Simulation summary

1. Sn2PtS3Te3 [P3m1, no. 156]: DFT-HSE06 calculated band gap 0.00 eV